Fe3Ni (Fm-3m), (110) surface, 7.9 Å film / EAM (force field) / surface energy 1.56 J/m²
orthorhombic Zr3CN2 (#71), (001)-oriented surface, 19.5 Å film / PET-OMat-S (machine-learned potential) / surface energy 2.08 J/m²
α-quartz SiO2 (P3221), (0001) surface, 16.3 Å film / PET-OMat-S (machine-learned potential) / surface energy 2.23 J/m² [experiment: SiO2 (quartz, P3121): mean surface energy = 0.78 J/m² (powder)]
tetragonal Ga2InAsSb2 (#119), (100)-oriented surface, 8.3 Å film / DFT-PBEsol / surface energy 0.42 J/m²
ScInN2 (C2/m), (100) surface, 14.5 Å film / DFT-PBEsol / surface energy 2.19 J/m²
alpha-cristobalite GeO2 (P41212), (100) surface, 10.0 Å film / DFT-PBE / surface energy 0.48 J/m²
hexagonal Mo3TlTe3 (#176), (0001)-oriented surface, 9.2 Å film / SevenNet-l3i5 (machine-learned potential) / surface energy 0.58 J/m²
cubic InN, (110)-oriented surface, 10.6 Å film / PET-MAD-S 1.6+D3(BJ) (machine-learned potential) / surface energy 1.70 J/m²
monoclinic PtAu3 (#12), (010)-oriented surface, 8.5 Å film / DFT-PBE (remark: doubtful: it includes the strain energy of another functional's geometry) / surface energy 1.09 J/m²
trigonal NiCuSb2 (#164), (10-10)-oriented surface, 7.0 Å film / PET-OMat-S (machine-learned potential) / surface energy 0.67 J/m²
L10 PtNi, (110)-oriented surface, 5.7 Å film / DFT-PBEsol / surface energy 2.48 J/m²
orthorhombic TiGeSi (#43), (010)-oriented surface, 10.7 Å film / DFT (LDA) / surface energy 2.05 J/m²
D019 WCo3 (#194), (0001)-oriented surface, 4.0 Å film / DFT-PBE (remark: doubtful: it includes the strain energy of another functional's geometry) / surface energy 2.88 J/m²
orthorhombic ordered Sn0.5Ge0.5O2 (#65), (100)-oriented surface, 6.5 Å film / DFT-PBEsol / surface energy 1.00 J/m²
rhombohedral ScGaZnO4 (#160), (11-20)-oriented surface, 6.5 Å film / DFT (LDA) (remark: doubtful: it includes the strain energy of another functional's geometry) / surface energy 1.44 J/m²
tetragonal LaNi2Ge2 (#139), (100)-oriented surface, 8.3 Å film / DFT-r2SCAN / surface energy 1.33 J/m²
AuCu3-type YSn3 (Pm-3m), (111) surface, 5.4 Å film / PW91 (remark: doubtful: it includes the strain energy of another functional's geometry) / surface energy 0.49 J/m²
A-type Sc2O3, (0001)-oriented surface, 11.1 Å film / rigid-ion Morse (force field) / surface energy 0.53 J/m²
LaPtIn (P-62m), (10-10) surface, 20.2 Å film / PET-MAD-S 1.6 (machine-learned potential) / surface energy 1.17 J/m²
cubic ZnTe (#216), (110)-oriented surface, 6.6 Å film / DFT-PBEsol (remark: doubtful: it includes the strain energy of another functional's geometry) / surface energy 0.43 J/m² [experiment: surface energy = 0.56 J/m² ((110) face, fracture energy, fracture experiments)]
monoclinic SrLaI4 (#15), (001)-oriented surface, 9.3 Å film / PET-OMat-S (machine-learned potential) / surface energy 0.23 J/m²
rutile SnO2 (P42/mnm), (001) surface, 8.1 Å film / rigid-ion Morse (force field) / surface energy 2.57 J/m²
orthorhombic FeTeS (#31), (100)-oriented surface, 9.0 Å film / DFT-PBEsol (remark: doubtful) / surface energy 1.14 J/m²
marcasite FeTe2 (Pnnm), (001) surface, 9.7 Å film / SevenNet-l3i5 (machine-learned potential) / surface energy 0.63 J/m²